Ca(111) bonded to CaF2(111) (fluorite type)
functional: r2SCAN+rVV10 with HSE06 band edges
electron barrier: 1.69 eV

4H SiC(0001)B grown on orthorhombic InS(101), fit 2
functional: r2SCAN+rVV10
shortest distance across: 1.84 Å